First-principles data

interstitial Sb atom in fluorinated silicate glass (SiOF) containing 7% F, charge +2 e, most stable site in each amorphous cell, cell-averaged by r²SCAN (remark: the glass is a bond-switching model) -> Bader charge of Sb 1.50 e, net spin moment 1 μB
AlN (P63mc), Sb on Al's site at the I1 stacking fault on (0001), charge 0 by r²SCAN -> Bader charge of Sb (on the site nearest the fault plane) 1.49 e, distance from Sb to its nearest atom (on the site nearest the fault plane) 2.087 Å, Bader charge of Sb (far from the fault) 1.51 e, distance from Sb to its nearest atom (far from the fault) 2.094 Å, relaxation volume (far from the fault) 12.4 Å³
sinoite (disilicon dinitride oxide), Sb(Si) center, charge -1, atom: Sb with 1 O at 2.07 Å and 3 N at 2.07 to 2.17 Å, part of the defect by r²SCAN -> Bader charge of Sb (ground state) 1.80 e
interstitially incorporated Sb in amorphous SiO2, charge -1 e, most stable site in each amorphous cell, cell-averaged by r²SCAN (remark: a learned potential made the glass) -> Bader charge of Sb 0.20 e, net spin moment 0 μB
cubic indium arsenide (InAs) (F-43m, #216), Sb_In at the (110) APB, after a lateral shift from the ideal structure, charge state 0 by r²SCAN -> Bader charge of Sb (on the site nearest the fault plane) 0.32 e, distance from Sb to its nearest atom (on the site nearest the fault plane) 2.681 Å, Bader charge of Sb (far from the fault) 0.60 e, distance from Sb to its nearest atom (far from the fault) 2.77 Å, relaxation volume (far from the fault) 12.7 Å³
one Sb atom on free-standing monolayer 1H-MoTe2 with O in place of one Te of the upper face, where it lands from below by r2SCAN+rVV10 -> Bader charge of Sb 0.04 e, Hirshfeld moment of Sb 2.21 μB, net spin moment 3 μB, shortest Sb-Te distance 3.37 Å
one Sb atom on free-standing monolayer 1H-WSe2 with two neighbouring Se vacancies in the upper face, where it lands from below by r2SCAN+rVV10 -> Bader charge of Sb 0.04 e, Hirshfeld moment of Sb 2.69 μB, net spin moment 3 μB, shortest Sb-Se distance 3.69 Å
cubic gallium arsenide (GaAs) (F-43m, #216), Sb_Ga at the (110) APB, after a lateral shift from the ideal structure, charge state 0 by r2SCAN (VASP) -> Bader charge of Sb (on the site nearest the fault plane) 0.3 e, shortest Sb-As distance (on the site nearest the fault plane) 2.639 Å, displacement of Sb off its site (on the site nearest the fault plane) 0.36 Å, Bader charge of Sb (far from the fault) 0.6 e, shortest Sb-As distance (far from the fault) 2.733 Å, displacement of Sb off its site (far from the fault) 0.03 Å